{"formula": "bcc Mo(110)/fcc Cu(111) interface with 7.8 F atoms/nm²", "case": "layers listed bottom to top, 11:14 commensurate supercell, up to 1.7% strain, close-packed directions misaligned by 4° between successive crystals", "xc": "PBEsol + Landauer transport", "remark": "the same calculation in r2SCAN missed its lab check on sharp joins of pure metals; an idealized interface", "area-specific resistance [fΩ m²]": 1.86, "average probability that an electron coming from the lower Mo is reflected [%]": 69.3, "mean electron reflectance for downward incidence from the upper Cu [%]": 67.1, "specific Landauer conductance (per unit area) [×10¹⁵ S/m²]": 0.3666}
{"formula": "Mo(110) (clean surface)", "case": "O atom (bonded to H and C, and to Mo of the surface) of intact adsorbed CF3COOH, coverage = 0.89/nm2", "xc": "r2SCAN ΔSCF on r2SCAN+rVV10 geometries", "remark": "its lab check passed, but had no case like this", "binding energy of the O 1s photoemission line (zero at the Fermi level, calibrated using one measured line) [eV]": 533.35}
{"formula": "unimolecular decomposition of AlH(NCO)(g) to Al(NCO)(g) and H(g)", "xc": "ωB97M-V//ωB97X-D3(BJ)", "remark": "not checked against measurements", "ΔE_diss(0 K) [eV]": 1.41}
{"formula": "gas-phase reaction CoCl2 + H2 → CoHCl + HCl", "xc": "CCSD(T)//PBE0-D3(BJ)", "remark": "not checked against measurements; the saddle lies below the separated products; the program warned about an electronic state; oxidative addition wasn't searched", "single-step enthalpy barrier at 298 K from separated reactants [kJ mol⁻¹]": 132.5}
{"formula": "the reaction IrCl(CO)3* + SiI3* → Ir(CO)3* + SiClI3* on Si-terminated IrSi(011) (axes b < a < c)", "xc": "rev-vdW-DF2", "remark": "this method puts whole depositions too far uphill", "reaction energy relative to isolated adsorbed species, without coadsorbate interactions [eV]": 0.92}
{"formula": "self-trapped holes (a peroxide at charge +2) in amorphous Ga2O3", "case": "on atoms within a few Å of an O site at the top of the valence band, originally bonded to Ga at 1.76 Å, Ga at 1.83 Å", "xc": "r²SCAN", "remark": "a learned potential made the glass; not checked against measurements, and a related check on crystals missed; a single hole may be bound too weakly; one site in one model", "E_CBM - E(+2/+1) [eV]": 1.73, "E_CBM - E(+1/0) [eV]": 2.24, "E(+2/+1) - E_VBM [eV]": 0.55, "E(+1/0) - E_VBM [eV]": 0.04}
{"formula": "bare Co(0001) slab", "case": "tricarbonyl(trimethylenemethane)ruthenium adsorbed on a full inhibitor layer of ethanol (bound by EtOH → C2H5O* + ½ H2; 5.4 per nm²), supercell area of 1.47 nm²", "xc": "r2SCAN+rVV10", "smallest separation between an O atom of the molecule and an H atom of an inhibitor [Å]": 2.59, "vertical distance of the precursor's Ru above the undisturbed layer's highest heavy atom [Å]": 3.5, "q_Bader of the adsorbed molecule [e]": -0.02}
{"formula": "Br-substituted m-ZrO2(-111), initially bare, with 0.8 O per nm² removed and 2 Br added for each", "case": "cell area 1.33 nm²", "xc": "RPBE//r2SCAN+rVV10", "vacuum potential energy step change from the unmodified surface, relative to the deep-slab potential [eV]": 0.46}